1. the reaction cyclo[CH(O)CHCHCHCH]* → (Cp)* + O* on Ir(111): non-spin-polarized r2SCAN+rVV10//rev-vdW-DF2 (remark: the same calculation in rev-vdW-DF2 missed its lab check; these minima needn't be the lowest) ΔE‡_fwd relative to the local minimum adjoining the TS on the reactant side 1.058 eV, ETS − E(local minimum just after the TS) 1.550 eV